DFT results

r2SCAN gives IrNiSi2 (Pmn2_1) a formation enthalpy of -0.64 eV per atom.
r2SCAN+rVV10 predicts that H5Mo2N8O2Re3 (Cm) has a formation enthalpy of -0.64 eV per atom.
HSEsol gives Ba2AlSbS5 (Pnma) a formation enthalpy of -1.58 eV per atom.
r2SCAN+rVV10 gives C32Si31Ti (P-43m) a formation enthalpy of -0.31 eV per atom.
HSE06 predicts that Al2SeSi (I-42d) has a formation enthalpy of -0.37 eV per atom.
r2SCAN gives Mg15ZnS16 (P-42m) a formation enthalpy of -1.60 eV per atom.
r2SCAN predicts that Ag3O6TaZn2 (C2/m) has a formation enthalpy of -1.50 eV per atom.
r2SCAN predicts that C4Hf2MgW (R3m) has a formation enthalpy of -0.31 eV per atom.